Computed values

elemental iron (001) (Fm-3m), film 3.4 angstroms in thickness by PBEsol -> ⟨d_NN⟩ 2.422 Å, vertical distance between the film's topmost and bottommost nuclei 1.881 Å, smallest interatomic separation 2.422 Å
Nb3HfC2N2 (010) (Cm), film 7.7 angstroms in thickness by r2SCAN -> ⟨d_NN⟩ 2.098 Å, vertical distance between the film's topmost and bottommost nuclei 6.235 Å, smallest interatomic separation 1.971 Å
CuAgSb (100) (I4/mmm), film 8.3 angstroms in thickness by r2SCAN -> ⟨d_NN⟩ 2.625 Å, vertical distance between the film's topmost and bottommost nuclei 6.537 Å, smallest interatomic separation 2.574 Å
Ti5Se4 (101) (I4/m), film 6.5 angstroms in thickness by r2SCAN -> ⟨d_NN⟩ 2.480 Å, vertical distance between the film's topmost and bottommost nuclei 5.089 Å, smallest interatomic separation 2.422 Å